According to r2SCAN+rVV10, the reaction [C2H2N3]H* + HfCl4 → [C2H2N3]HfCl3* + HCl at a full inhibitor layer of 1,2,4-triazole (bound by triazole → C2H3N3*; 3.8 per nm²) on bare Ru(0001) (1.57 nm² cell) (remark: not checked against measurements; from a constrained structure, not a true saddle; the true top may be higher) has a ΔETS (vs. separated reactants) of -0.96 eV and a transition-state energy relative to the adsorbed state of 1.71 eV.
According to r2SCAN+rVV10, the etch step (*Ge)(*Si)(*SiF)SiF + HF(g) → (*Ge)(*SiF)SiF2 + *SiH (HF breaking the Si-Si back bond; Ge in place of one of the site's Si neighbours) on (2×1) Si(100) with one fluorine atom chemisorbed on each atom of the surface dimers (simulation box with 1.18 nm² in-plane area) (remark: not checked against measurements) has an energy of adsorption before reaction (negative = favourable) of -0.43 eV and a ΔE (separated reactants → product) of -0.85 eV.
According to DFT-LDA, (Ca, Ti)-codoped w-AlN with Ca on 8.33% and Ti on 8.33% of cation sites ((0001) film, +3% epitaxial strain, one Al₄₀Ca₄Ti₄N₄₈ SQS supercell) (remark: not checked against measurements) has an a lattice parameter of 3.257 Å and a c lattice parameter of 4.830 Å.
At the B2GP-PLYP-D3(BJ)//ωB97X-D3(BJ) level, the gas-phase dissociative electron attachment e⁻ + PtMe → Pt + CH3⁻ (remark: not checked against measurements; a ground state's spin is unsure) shows a thermochemical onset at 0 K of 3.03 eV.
At the ωB97X-D3(BJ) level, the transition state of the gas-phase oxidative addition IrCp(CO) + H2O → IrHCp(OH)(CO) (S = 0 pathway) shows an interatomic distance R(O-H) of the cleaving bond of 1.32 Å, a MBO of the breaking O–H bond of 0.37, a r(Ir–O) for the bond being formed of 2.13 Å, a Mayer's bond order for the nascent iridium-oxygen bond of 0.50, a r(Ir–H) for the bond being formed of 1.66 Å and a Mayer's bond order for the nascent iridium-hydrogen bond of 0.59.
According to r2SCAN+rVV10, a freestanding nanosheet of polar Pmn2_1-phase HfO₂ with (110) faces and 5 cation layers (Miller indices referred to a 3.4 × 5.1 × 3.8 Å cell, 1 HF adsorbed per 47 Å² surface cell on each side) (remark: not checked against measurements) has a (d_1,2 − d_bulk)/d_bulk for cation planes numbered from the surface (mean over both sides of the slab) of -0.7 % and a (d_2,3 − d_bulk)/d_bulk for cation planes numbered from the surface (mean over both sides of the slab) of 0.3 %.
At the harmonic transition-state theory on optB88-vdW//rev-vdW-DF2 level, dissociation of adsorbed Al(CH₂CHCH₂)(N(CH₃)₂) into adsorbed Al(CH₂CHCH₂) and adsorbed N(CH₃)₂ on Al/Co-terminated CoAl(110) (remark: the same calculation in rev-vdW-DF2 missed its lab check on barriers) shows a log10 kf(200 °C) in s⁻¹ of 4.1, a log10 kf(300 °C) in s⁻¹ of 5.7, a log10 kf(400 °C) in s⁻¹ of 6.9 and a common logarithm of the rate constant of the back reaction in s⁻¹ per site, at 300 °C and unit coverages of 8.8.
At the DFT (r2SCAN) level, an O atom (bonded to 2 In, 1 Ga and 1 Zn; 2.86 Å from the defect) at an O vacancy (charge +2; the missing O was bonded to 2 In and 2 Zn; nearest metals Zn at 2.0 Å, In at 2.2 Å, In at 2.5 Å, Zn at 2.6 Å and Ga at 3.1 Å) in am-InGaZnO₄ (remark: not checked against measurements; a learned potential made the glass; includes a lasting rearrangement of the glass; without the cell's charged background, about 0.2 eV higher per unit of positive charge; with the core hole its sign may differ) shows an initial-state chemical shift of the O 1s binding energy from its mean in the defect-free film of 0.99 eV and an initial-state O 1s core-level shift (CLS) from the same atom's binding energy in the pristine structure of 0.51 eV.
According to ωB97X-D3(BJ), gaseous LaHCl2⁻ (doublet, anion of: dichlorohydridolanthanum) has a vibrational wavenumber in the harmonic approximation (mode 1 out of 6, lowest first) of 61 cm-1, a vibrational wavenumber in the harmonic approximation (mode 2 out of 6, lowest first) of 187 cm-1, a vibrational wavenumber in the harmonic approximation (mode 3 out of 6, lowest first) of 273 cm-1, a vibrational wavenumber in the harmonic approximation (mode 4 out of 6, lowest first) of 279 cm-1, a vibrational wavenumber in the harmonic approximation (mode 5 out of 6, lowest first) of 360 cm-1 and a vibrational wavenumber in the harmonic approximation (mode 6 out of 6, lowest first) of 1217 cm-1.
According to scalar-relativistic CCSD(T), a neutral V atom interacting with a neutral Ag atom in vacuum (lowest electronic state found, head-on collision, vs. center-of-mass energy) (remark: not checked against measurements) has an apsis of the collision at 10 eV of 1.578 Å, an apsis of the collision at 30 eV of 1.328 Å, an apsis of the collision at 100 eV of 1.050 Å, an apsis of the collision at 300 eV of 0.817 Å, an apsis of the collision at 1000 eV of 0.601 Å and an apsis of the collision at 3000 eV of 0.4172 Å.
According to ωB97M-V//ωB97X-D3(BJ), gaseous Ni(MeCp)(OH) (name: hydroxo(methylcyclopentadienyl)nickel) (remark: the singlet is spin-contaminated, so the true gap is probably about twice this) has a singlet–triplet splitting ΔEST (singlet minus triplet, no ZPE) of 0.50 eV.
At the optB88-vdW//r2SCAN+rVV10 level, the reaction Ru(CO)3(tmm·H)* + H2 → RuH(CO)3* + tmm·H2 on amorphous SiO₂ at a coverage of 4.1 OH/nm² after conversion of one O-H* site to O-Ru(CO)₃(tmm·H)* by Ru(tmm)(CO)₃ with no gaseous byproduct (1.45 nm² of surface per supercell) (remark: not checked against measurements; one patch of a glass that a learned potential made; the slab has a lower form) shows a transition-state energy relative to the adsorbed state of 1.26 eV, a ΔETS (vs. separated reactants) of 1.14 eV, a reaction energy from the separated reactants to the adsorbed products of 0.38 eV, an energy of the separated products relative to the separated reactants of 0.95 eV, a reaction energy from the separated reactants to the separated products, with the surface annealed of 0.48 eV and a desorption energy E_des of the gas-phase product of 0.58 eV.
According to DD-PBE0, interstitial H in amorphous In-Ga-Zn oxide (In:Ga:Zn = 1:2:1) (mean over sites) (remark: a learned potential made the glass; not checked against measurements; only 14 of 32 sites gave a value; in r2SCAN it would probably ionise first at some sites; a larger cell would probably lower r2SCAN's barrier at some sites) has a minimum one-step migration barrier of H from a metal cation to a lattice oxygen, giving OH, in the -1 charge state of 1.24 eV.
According to RPBE//rev-vdW-DF2, loss of one H atom from adsorbed CH₃CH(CH₃)CH₃ to the surface, forming CH₃C(CH₃)CH₃* and H*, on Al-terminated RuAl(100) has an apparent activation barrier, referenced to the gas-phase reactant of 2.11 eV.
According to PBEsol ΔSCF on r2SCAN+rVV10 geometries, an S atom (in OS; bonded to O, and to 2 Ir of the surface) of reacted SOCl2 (split into OS (on Ir) and 2 × Cl (on Ir)) on bare Ir(111) slab (at a coverage of 0.98/nm²) (remark: not checked against measurements; other products may be lower) has a vacuum-referenced S 2p3/2 BE shift (WF of the adsorbate-free surface added) from S coordinated to O and 2 Cl in SOCl₂ vapor of -5.06 eV.
At the ωB97M-V/SMD//B3LYP-D4 level, the third transition state in the aqueous cleavage of the Ti-N bond of Ti(OH)3-NHTi(OH)3 (a cluster model of the oxidised surface of a nitride of Ti) by HO2⁻ (keeping its O-O bond) (3 further explicit waters, etchant at 1 mol/L, a path on which the metal first binds the new group; at this point: Ti-N breaks) shows a Wiberg bond order between the central Ti and the leaving N of 0.07, a q_IAO(central Ti) of 1.46 e and an IAO charge on the leaving N of -0.97 e.
According to DFT (r2SCAN), an O atom (bonded to 3 Zn; 3.25 Å from the defect) at an O vacancy holding two H (charge 0; as two H on metals; the missing O was bonded to 4 Zn; nearest metals Zn at 1.7 Å, Zn at 1.8 Å, Zn at 2.8 Å, Zn at 2.9 Å and Zn at 3.7 Å) in amorphous ternary oxide containing gallium and zinc in a mole ratio of 1 to 5 (remark: such values missed their lab check; a learned potential made the glass) has a C_Q (e²qQ/h) of ¹⁷O of 4.61 MHz and an EFG tensor asymmetry of 0.69.
According to r2SCAN ΔSCF on r2SCAN+rVV10 geometries, a surface Si atom (bonded to 4 N; 3.4 Å below the surface's top heavy atom) of amorphous Si2N2O with 1.7 NH2, 3.4 OH and 3.4 NH per nm² (remark: its lab check passed, but had no case like this; one small patch, and a learned potential made the glass; the surface is metastable, as it has a lower form) has a Si 2p3/2 binding energy (referenced to the vacuum level, calibrated to one measured line) of 106.84 eV, a XPS chemical shift of Si 2p3/2 from the substrate component of 0.18 eV, a Si 2p3/2 BE shift from the substrate line (initial-state part only) of 0.39 eV and a final-state component of the Si 2p3/2 CLS (referenced to the substrate line) of -0.21 eV.
According to PBEsol (partly with r2SCAN force constants) + T-matrix and Boltzmann transport, a S atom occupying a P lattice site (SP) in zinc blende InP in F-43m, no. 216 (defects of charge +1, ignoring scattering from mobile carriers) (remark: the same calculation in r2SCAN missed its lab check on dopants that give free carriers; the defect's scattering is probably a little low) has a kL (300 K, defect conc. 1e17 cm⁻³) of 51.1 W/m·K, a phonon thermal conductivity at 300 K and a defect density of 1 × 10¹⁸ cm⁻³ of 50.9 W/m·K, a κL at 300 K with 1 × 10¹⁹ defects/cm³ of 48.9 W/m·K, a κL at 300 K with 1 × 10²⁰ defects/cm³ of 38.0 W/m·K and a κ_lat(300 K) at a defect concentration of 1×10²¹ cm⁻³ of 20.1 W/m·K.
According to B2GP-PLYP-D3(BJ)//ωB97X-D3(BJ), the electron-induced loss of a singly charged oxygen cation from gas-phase SbOF₃ leaving neutral SbF₃ and 2 free electrons (remark: not checked against measurements) has a thermochemical onset at 0 K of 15.54 eV.
According to r2SCAN ΔSCF on r2SCAN+rVV10 geometries, a surface Ti atom (bonded to 8 Si, and to C of the adsorbate; level with the adsorbate-free surface's top heavy atom) beside reacted octafluorocyclobutane (split into F (on Ti), C4F5 (on Ti) and 2 × F (on Si and Ti)) on clean C54-TiSi₂(001) (at a coverage of 0.64/nm²) (remark: its lab check passed, but had no case like this; the thin slab distorts; the surface is metastable, as it has a lower form; its calibration, in a metal, may not carry over; other products may be lower) has a Ti 2p3/2 core-electron binding energy (CEBE) from EF on a scale anchored to one measured line of 453.92 eV.
According to rev-vdW-DF2//PBE0-D3(BJ), the gas-phase reaction Al(CH3CH(CH2)CH3)2F → Al(CH3CH(CH2)CH3)(CH3)F + CH3CHCH2 (remark: not checked against measurements) has a molar reaction enthalpy at 298 K of 72.4 kJ/mol.
According to r2SCAN with HSE06 band edges, a Ru atom occupying a Si lattice site (RuSi) in 4H-SiC in P6₃mc, no. 186 (at the 2b Wyckoff position with 4 C nearest neighbours, average distance 1.89 Å) has a lowest thermodynamically stable charge state of -1 e.
At the r2SCAN on r2SCAN+rVV10 geometries level, one H2O molecule in glassy SiO_x at x = 1.75 (Si₄₀O₇₀ structural model) (diffusion bottleneck of a single cell, in an Si7O6 ring, centered 1.98 Å from the closest atom of the guest-free glass, closest contact d(H–O) = 1.80 Å) (remark: not checked against measurements; the glass is a bond-switching model) shows a permeation activation energy EP (maximum along the most favorable pathway through the glass, measured from the free gas) of 0.54 eV and a diffusion energy barrier ΔE_diff (top of the easiest pathway through the glass, with the lowest-energy site as zero) of 0.95 eV.